First-principles data

Formula; System; Functional; Remark; log10 surface reaction rate constant (s⁻¹, from the adsorbed state, 300 °C); log10 surface reaction rate constant (s⁻¹, from the adsorbed state, 400 °C)
(101) face of α-cristobalite (SiO₂) bearing 4.9 single silanols (≡Si–OH) per square nanometre; "reaction O-BMe2* + NH3 → O-BMe(NH2)* + CH4 (co-reactant's ligand exchange; following O-H* + BMe3 → O-BMe2* + CH4; the grafted B is bonded to one O of the surface), simulation cell of area 1.63 nm²"; transition-state theory on HSE06-D3(BJ)//r2SCAN+rVV10 with a ωB97M-V cluster correction; r2SCAN+rVV10 missed its lab check on barriers; -3.1; -0.9